rev-vdW-DF2 predicts that a vdW stack of 4 WSe2 layers in AbA-BaB-AcA-CaC registry (stacking sequence read from the bottom up, capital letters denote anions) (remark: not checked against measurements) has a unit-cell parameter frozen at the single-layer value of 3.299 angstrom, an interlayer binding energy per unit area per interface of 22.87 meV Å⁻², an electrostatic potential difference (vacuum above minus vacuum below) of -53.4 mV and an out-of-plane polarization P_2D (positive upward) of -0.473 pC/m.
LDA predicts that a 5-layer stack of MoS2 in AbA BcB CaC BcB CbC stacking (stacking sequence read from the bottom up, capital letters denote anions) (remark: not checked against measurements) has a unit-cell parameter frozen at the single-layer value of 3.120 angstrom, an electrostatic potential difference (vacuum above minus vacuum below) of -84.0 mV and an out-of-plane polarization P_2D (positive upward) of -0.744 pC/m.
LDA predicts that a stack of MoSe2, MoSe2 and WSe2 (bottom to top) in AbA BcB AbA stacking (sites labeled bottom to top, uppercase for anions and lowercase for cations, strained to the same lattice parameter) (remark: not checked against measurements) has a lattice parameter of 3.247 angstrom, an electrostatic potential difference (vacuum above minus vacuum below) of 43.4 mV and an out-of-plane polarization P_2D (positive upward) of 0.384 pC/m.
r2SCAN+rVV10 gives a bilayer of H-MoSTe (Te-Mo-S from the bottom) on MoSe2 sliding from AbA BaB to AbA CbC stacking (sites lettered from the bottom, anions in capitals, strained to a common lattice) (remark: not checked against measurements) a lattice parameter of 3.325 angstrom, a MoSe2 layer biaxial strain of 0.69 %, a biaxial strain of the H-MoSTe (Te-Mo-S from the bottom) layer of -0.73 %, a magnitude of the electrostatic potential step across a lone H-MoSTe layer on this lattice of 1.536 V, a shift in the vacuum electrostatic potential step, Δ(V_above − V_below) of 20.4 mV and a 2D switchable OOP polarization (half the absolute change in dipole moment per area) of 0.090 pC/m.
optB86b-vdW gives a bilayer of α-In2Se3 (fourfold side up) on α-In2Se3 (fourfold side down) sliding from AbBcA BcAaB to AbBcA CaBbC stacking (sites lettered from the bottom, anions in capitals) (remark: not checked against measurements) a unit-cell parameter frozen at the single-layer value of 4.047 angstrom.
r2SCAN+rVV10 gives a 5-layer stack of WS2 in AbA BcB AbA BcB CaC stacking (stacking sequence read from the bottom up, capital letters denote anions) a unit-cell parameter frozen at the single-layer value of 3.173 angstrom, an electrostatic potential difference (vacuum above minus vacuum below) of -108.2 mV and an out-of-plane polarization P_2D (positive upward) of -0.958 pC/m.
optB86b-vdW predicts that an R-type BN bilayer whose stacking order changes from Ab Bc to Ab Ca as one layer slides over the other (compressed along the stacking direction at 0.5 GPa, stacking written bottom first, anions in caps) (remark: not checked against measurements) has a unit-cell parameter frozen at the single-layer value of 2.510 angstrom, a shift in the vacuum electrostatic potential step, Δ(V_above − V_below) of -311.0 mV, a 2D switchable OOP polarization (half the absolute change in dipole moment per area) of 1.377 pC/m, a second-order 2D elastic constant C11 of a single sheet of 289.3 N/m and a second-order 2D elastic constant C12 of a single sheet of 63.8 N/m.
rev-vdW-DF2 predicts that a 3-layer stack of MoSe2 in AbA BcB AbA stacking (sites lettered from the bottom, anions in capitals) (remark: not checked against measurements) has a unit-cell parameter frozen at the single-layer value of 3.294 angstrom, an interlayer binding energy per unit area per interface of 22.58 meV Å⁻², an electrostatic potential difference (vacuum above minus vacuum below) of 0.0 mV and an out-of-plane polarization P_2D (positive upward) of 0.000 pC/m.
rev-vdW-DF2 predicts that a 4-layer stack of H-MoTe2 in AbA CaC AcA CaC stacking (stacking sequence read from the bottom up, capital letters denote anions) (remark: not checked against measurements) has a unit-cell parameter frozen at the single-layer value of 3.523 angstrom, an interlayer binding energy per unit area per interface of 23.63 meV Å⁻², an electrostatic potential difference (vacuum above minus vacuum below) of 57.8 mV and an out-of-plane polarization P_2D (positive upward) of 0.512 pC/m.
r2SCAN+rVV10 gives a bilayer of MoSSe (S-Mo-Se from the bottom) sliding from AbA BcB to AbA CaC stacking (stacking sequence read from the bottom up, capital letters denote anions) a unit-cell parameter frozen at the single-layer value of 3.236 angstrom.
optB86b-vdW predicts that an antiparallel bilayer of HfS2 sliding from AbC AcB to AbC BaC stacking (under a vertical pressure of 8 GPa, sites lettered from the bottom, anions in capitals) (remark: not checked against measurements) has a unit-cell parameter frozen at the single-layer value of 3.612 angstrom, a shift in the vacuum electrostatic potential step, Δ(V_above − V_below) of -20.5 mV, a 2D switchable OOP polarization (half the absolute change in dipole moment per area) of 0.091 pC/m, a second-order 2D elastic constant C11 of a single sheet of 84.6 N/m and a second-order 2D elastic constant C12 of a single sheet of 14.8 N/m.
LDA predicts that a parallel bilayer of PtSe2 sliding from AbC AbC to AbC BcA stacking (stacking sequence read from the bottom up, capital letters denote anions) (remark: not checked against measurements) has a unit-cell parameter frozen at the single-layer value of 3.679 angstrom.
rev-vdW-DF2 gives a 4-layer stack of InSe in AbbA BccB CbbC BaaB stacking (sites lettered from the bottom, anions in capitals) (remark: not checked against measurements) a unit-cell parameter frozen at the single-layer value of 4.035 angstrom, an interlayer binding energy per unit area per interface of 15.75 meV Å⁻², an electrostatic potential difference (vacuum above minus vacuum below) of -14.0 mV and an out-of-plane polarization P_2D (positive upward) of -0.124 pC/m.
r2SCAN+rVV10 predicts that a bilayer of MoSSe (S-Mo-Se from the bottom) on MoSe2 sliding from AbA BcB to AbA CaC stacking (sites lettered from the bottom, anions in capitals, strained to a common lattice) (remark: not checked against measurements) has a lattice parameter of 3.267 angstrom, a MoSe2 layer biaxial strain of -1.06 %, a biaxial strain of the MoSSe (S-Mo-Se from the bottom) layer of 0.98 %, a magnitude of the electrostatic potential step across a lone MoSSe layer on this lattice of 0.733 V, a shift in the vacuum electrostatic potential step, Δ(V_above − V_below) of 116.3 mV and a 2D switchable OOP polarization (half the absolute change in dipole moment per area) of 0.515 pC/m.
rev-vdW-DF2 gives an antiparallel bilayer of MoSi2N4 sliding from AbBcBbA BaAcAaB to AbBcBbA CbBaBbC stacking (stacking sequence read from the bottom up, capital letters denote anions) (remark: not checked against measurements) a unit-cell parameter frozen at the single-layer value of 2.903 angstrom.
optB86b-vdW predicts that an antiparallel HfSe2 bilayer undergoing an interlayer translation from the AbC AcB to the AbC BaC registry (under +2% biaxial strain, stacking listed bottom to top, anions in uppercase) (remark: not checked against measurements) has a unit-cell parameter frozen at the single-layer value for the imposed strain of 3.803 angstrom, a shift in the vacuum electrostatic potential step, Δ(V_above − V_below) of -127.0 mV, a 2D switchable OOP polarization (half the absolute change in dipole moment per area) of 0.562 pC/m, a second-order 2D elastic constant C11 of a single sheet of 64.6 N/m and a second-order 2D elastic constant C12 of a single sheet of 9.5 N/m.
LDA gives a parallel bilayer of PtS2 sliding from AbC AbC to AbC BcA stacking (stacking sequence read from the bottom up, capital letters denote anions) (remark: not checked against measurements) a unit-cell parameter frozen at the single-layer value of 3.519 angstrom, a sliding barrier (out of AbC AbC stacking) of 104.32 meV per unit cell, a sliding barrier per area (out of AbC AbC stacking) of 9.730 meV/Å², a sliding barrier (out of AbC BcA stacking) of 5.21 meV per unit cell and a peak interlayer shear stress (out of AbC AbC stacking) of 2427 MPa.
optB86b-vdW predicts that a bilayer of GaSe-type In2SSe (Se-In-In-S from the bottom) on InSe sliding from AbbA BaaB to AbbA CbbC stacking (sites lettered from the bottom, anions in capitals, strained to a common lattice) (remark: not checked against measurements) has a lattice parameter of 3.982 angstrom, a shift in the vacuum electrostatic potential step, Δ(V_above − V_below) of -0.4 mV and a 2D switchable OOP polarization (half the absolute change in dipole moment per area) of 0.002 pC/m.
rev-vdW-DF2 predicts that an antiparallel bilayer of CdI2-type PbCl2 on InSe sliding from AbbA BaC to AbbA CbA stacking (sites labeled bottom to top, uppercase for anions and lowercase for cations, strained to the same lattice parameter) (remark: not checked against measurements) has a lattice parameter of 4.101 angstrom, a shift in the vacuum electrostatic potential step, Δ(V_above − V_below) of 38.1 mV and a 2D switchable OOP polarization (half the absolute change in dipole moment per area) of 0.168 pC/m.
rev-vdW-DF2 gives an antiparallel SnS2 bilayer undergoing an interlayer translation from the AbC AcB to the AbC BaC registry (under -4% biaxial strain, stacking listed bottom to top, anions in uppercase) (remark: not checked against measurements) a unit-cell parameter frozen at the single-layer value for the imposed strain of 3.529 angstrom, a shift in the vacuum electrostatic potential step, Δ(V_above − V_below) of -10.7 mV, a 2D switchable OOP polarization (half the absolute change in dipole moment per area) of 0.047 pC/m, a second-order 2D elastic constant C11 of a single sheet of 97.1 N/m and a second-order 2D elastic constant C12 of a single sheet of 28.1 N/m.
r2SCAN gives a one-layer-thick CuInP2S6 sheet with a CuInP2S6-type crystal structure (under +4% biaxial strain, relaxed from a polar initial structure, polarization up) (remark: not checked against measurements) a lattice parameter of 6.359 angstrom, a thickness d (outermost atomic plane to outermost atomic plane) of 3.32 angstrom, an out-of-plane polarization P_2D (positive upward) of 4.610 pC/m, an electrostatic potential difference (top vacuum minus bottom vacuum) of 0.521 V and a mean in-plane 2D stress (positive if tensile) of 2.99 N/m.
optB86b-vdW predicts that an antiparallel bilayer of SnSe2 on HfSe2 sliding from AbC AcB to AbC BaC stacking (sites lettered from the bottom, anions in capitals, strained to a common lattice) (remark: not checked against measurements) has a lattice parameter of 3.777 angstrom, a shift in the vacuum electrostatic potential step, Δ(V_above − V_below) of -109.7 mV and a 2D switchable OOP polarization (half the absolute change in dipole moment per area) of 0.485 pC/m.
r2SCAN+rVV10 predicts that a 4-layer stack of GaS in AbbA BccB AbbA BccB stacking (stacking sequence read from the bottom up, capital letters denote anions) has a unit-cell parameter frozen at the single-layer value of 3.576 angstrom.
optB86b-vdW gives an antiparallel bilayer of MgCl2 on H-MoTe2 sliding from AbA BaC to AbA CbA stacking (sites labeled bottom to top, uppercase for anions and lowercase for cations, strained to the same lattice parameter) (remark: not checked against measurements) a lattice parameter of 3.553 angstrom, a shift in the vacuum electrostatic potential step, Δ(V_above − V_below) of 21.4 mV and a 2D switchable OOP polarization (half the absolute change in dipole moment per area) of 0.095 pC/m.
rev-vdW-DF2 gives a bilayer of α-In2Se3-type In2S3 (fourfold side down) sliding from AbBcA BcCaB to AbBcA CaAbC stacking (stacking sequence read from the bottom up, capital letters denote anions) (remark: not checked against measurements; a layer's own planes slip at some shifts, so it may keep its form only by symmetry) a unit-cell parameter frozen at the single-layer value of 3.891 angstrom.
r2SCAN+rVV10 gives a stack of MoS2, WS2 and WS2 (bottom to top) in AbA BcB AbA stacking (sites labeled bottom to top, uppercase for anions and lowercase for cations, strained to the same lattice parameter) (remark: not checked against measurements) a lattice parameter of 3.173 angstrom, a MoS2 layer biaxial strain of 0.05 %, a WS2 layer biaxial strain of -0.02 %, an interlayer binding energy per unit area per interface of 21.93 meV Å⁻², an electrostatic potential difference (vacuum above minus vacuum below) of 31.2 mV and an out-of-plane polarization P_2D (positive upward) of 0.276 pC/m.